Simulation summary

When WMoO6 (space group P21/c) is calculated with PET-OMAD-S (machine-learned potential), the energy relative to the Cmm2 phase (form 1) is 40.98 meV per atom.